Calculated properties

| Crystal | Space group | Functional | Remark | Top optical phonon [cm-1] |
|---|---|---|---|---|
| cubic Ge<sub>3</sub>As<sub>4</sub> | Fd-3m, #227 | PET-OMAD-S (machine-learned potential) | without LO-TO splitting | 234 |
| rhombohedral ordered Mg<sub>0.2</sub>Zn<sub>0.8</sub>O | R3m, #160 | SevenNet-0 (machine-learned potential) | without LO-TO splitting | 586 |